Simulation summary

Q: What does r2SCAN give for hexagonal Cu$_2$Sc [P6/mmm, no. 191]?
A: The density of electronic states g(E) within roughly 0.2 eV on either side of the Fermi level is 0.648 states/eV per atom, the mean magnitude of the group velocity on the Fermi surface is 4.695 10⁵ m/s, the free-carrier plasma energy averaged over all directions is 5.694 eV, the basal-plane Drude plasma energy ħω_p is 6.235 eV, the ħω_p,c is 4.418 eV and the direction-averaged ρλ is 9.025 10⁻¹⁶ Ω m².

Q: What does HSE06 give for hexagonal SnZrScC [P6$_3$mc, no. 186]?
A: The density of electronic states g(E) within roughly 0.2 eV on either side of the Fermi level is 0.213 states/eV per atom.

Q: What does r2SCAN+D4 give for Zn3Al [C2/m] (+2% biaxial strain in the (010) plane, other dimensions held)?
A: The density of electronic states g(E) within roughly 0.2 eV on either side of the Fermi level is 0.279 states/eV per atom, the mean magnitude of the group velocity on the Fermi surface is 13.89 10⁵ m/s and the average in-plane stress (σ$_{xx}$ + σ$_{yy}$)/2 (tensile > 0) is 3.997 GPa.

Q: What does LDA give for orthorhombic Ni$_2$Sc$_2$Si [Immm, no. 71] (-2.25% biaxial strain in the (001) plane, other dimensions held)?
A: The density of electronic states g(E) within roughly 0.2 eV on either side of the Fermi level is 0.792 states/eV per atom, the E$_{strained}$ − E$_{unstrained}$ is 18.49 meV/atom and the average in-plane stress (σ$_{xx}$ + σ$_{yy}$)/2 (tensile > 0) is -9.305 GPa.

Q: What does HSE06+D3(BJ) give for Au3SF2 [Immm] (+2.4% uniaxial strain along [100], other dimensions held)?
A: The density of electronic states g(E) within roughly 0.2 eV on either side of the Fermi level is 0.165 states/eV per atom, the E$_{strained}$ − E$_{unstrained}$ is 3.537 meV/atom and the uniaxial stress σ (positive in tension) is 2.854 GPa.

Q: What does r2SCAN give for monoclinic ordered W$_{0.2}$Mo$_{0.8}$ [C2/m, no. 12]?
A: The density of electronic states g(E) within roughly 0.2 eV on either side of the Fermi level is 0.554 states/eV per atom.

Q: What does HSE06 give for SrScAu2Ga2 [P-3m1]?
A: The density of electronic states g(E) within roughly 0.2 eV on either side of the Fermi level is 0.354 states/eV per atom.

Q: What does PBEsol give for monoclinic CuW$_2$Ta$_2$ [C2/m, no. 12]?
A: The density of electronic states g(E) within roughly 0.2 eV on either side of the Fermi level is 0.848 states/eV per atom, the G$_{Hill}$ is 75.57 GPa, the VRH-averaged elastic modulus E is 204.2 GPa, the ν (Hill average) is 0.351, the longitudinal wave speed c$_L$ in a polycrystal is 4.446 km s⁻¹ and the transverse elastic wave velocity in the polycrystal is 2.131 km s⁻¹.

Task: estimate the rev-vdW-DF2 result for tetragonal Pb$_4$CGe$_3$ [P$\bar{4}$m2, no. 115] (-3% biaxial strain in the (001) plane).
Answer: density of electronic states g(E) within roughly 0.2 eV on either side of the Fermi level 0.231 states/eV per atom, E$_{strained}$ − E$_{unstrained}$ 8.986 meV/atom and average in-plane stress (σ$_{xx}$ + σ$_{yy}$)/2 (tensile > 0) -1.731 GPa

Q: What does PBEsol give for trigonal Nb$_2$Ta$_2$CN [P3m1, no. 156] (+1% biaxial strain in the (0001) plane)?
A: The density of electronic states g(E) within roughly 0.2 eV on either side of the Fermi level is 0.384 states/eV per atom, the E$_{strained}$ − E$_{unstrained}$ is 4.034 meV/atom and the average in-plane stress (σ$_{xx}$ + σ$_{yy}$)/2 (tensile > 0) is 4.848 GPa.

Q: What does SCAN+rVV10 give for Heusler SnPd$_2$Sc (+3% uniaxial strain along [001])?
A: The density of electronic states g(E) within roughly 0.2 eV on either side of the Fermi level is 0.438 states/eV per atom, the mean magnitude of the group velocity on the Fermi surface is 5.269 10⁵ m/s, the E$_{strained}$ − E$_{unstrained}$ is 1.578 meV/atom and the uniaxial stress σ (positive in tension) is 0.823 GPa.

Q: What does MS1 give for tetragonal AlFeMnMo [P4mm, no. 99] (+3.6% biaxial strain in the (100) plane, other dimensions held)?
A: The density of electronic states g(E) within roughly 0.2 eV on either side of the Fermi level is 0.358 states/eV per atom, the mean magnitude of the group velocity on the Fermi surface is 2.690 10⁵ m/s, the E$_{strained}$ − E$_{unstrained}$ is 48.50 meV/atom and the average in-plane stress (σ$_{xx}$ + σ$_{yy}$)/2 (tensile > 0) is 15.55 GPa.